monoclinic HfO2 (space group P21/c), Ba on Hf's site next to C on O's site, charge +1, spin 1/2, on the O site with 3 Hf at a mean 2.08 Å, about C1 symmetry, nucleus: Ba with 8 O at 2.37 to 3.33 Å, part of the defect, 3.08 Å from the atom with the most spin by DFT-HSE06 (remark: this charge is never the stable one; the isotropic part lacks core polarization) → isotropic ¹³⁷Ba hyperfine coupling a 11.9 MHz, anisotropic ¹³⁷Ba hyperfine parameter b (A∥ = a + 2b) 5.91 MHz